First-principles data

(100) Ti₂Si surface in I4/mcm, no. 140, thickness t = 15.2 Å
functional: SCAN+rVV10
vacuum work function: 3.05 eV

Zr2WVC4 in R3m, (11-20) surface, 4.7 Å film
functional: GGA-PBEsol
vacuum work function: 3.86 eV

(101) CaCu₄Zn₄ surface in I4/m, no. 87, thickness t = 11.4 Å
functional: r2SCAN meta-GGA
vacuum work function: 4.19 eV

(112̄0) ScHfN surface in P3m1, no. 156, thickness t = 8.0 Å
functional: GGA-PBEsol
vacuum work function: 3.20 eV